compound & symmetry & system & method & result \\
\hline
YScO4 & Cm & - & DFT (r2SCAN) & calculated smallest direct gap 4.084 eV \\
Al2Fe9Pt & P-3m1 & in the unit cell of Fe9Al2In & PET-OMat-S (machine-learned potential) & elastic constant C44 33.10 GPa; Poisson's ratio (Hill average) 0.373; longitudinal speed of sound in a polycrystal 4.679 km/s; transverse speed of sound in a polycrystal 2.108 km/s; elastic Debye temperature 302.9 K \\